Computed values

Task: estimate the HSE06 hybrid DFT result for schafarzikite-type MgO<sub>4</sub>Sb<sub>2</sub>.
Answer: E<sub>f</sub> -1.76 eV atom⁻¹